First-principles data

According to PBEsol, KAgN2S6 (R3m) (remark: doubtful: the cell and its end members may not have kept one structure) has a mixing energy relative to KNS3 and AgNS3 in the R3m structure of 19.99 meV per atom.